## TcAlN2 (P-4m2, no. 115)
HSE results
calculated E_gap: 0.00 eV

## MgZnO2 (P4/mmm)
r²SCAN results
theoretical density: 5.31 g/cm3
energy above the convex hull of competing phases: 47 meV atom⁻¹
cohesion energy: 4.47 eV atom⁻¹

## Ge15P8Te4 (Pm-3n, no. 223)
r2SCAN+rVV10 results
heat of formation: 0.00 eV atom⁻¹

## Al20Zn7Mo9 (C2/m, no. 12)
OFR2 results
magnetic moment: 0.00 μ_B/atom

## SrMg2N2 (P63/mmc), (10-10) surface
r²SCAN results
remark: on (10−10), next to N and Sr
r2SCAN final-state (FS) energy of H2 split into neighbouring adsorbates: -1.40 eV

## Sr23SiO24 (Cm, no. 8)
r²SCAN results
magnetic moment: 0.00 μ_B/atom

## WTeO6 (R-3, no. 148)
r²SCAN results
compression modulus: 80 GPa

## BiY3N2 (I4/mmm, no. 139)
r²SCAN results
calculated E_gap: 0.00 eV